Simulation summary

DFT-r2SCAN gives ordered In0.5Ga0.5Te [R-3m] an average volume per atom of 27.8 A^3/atom.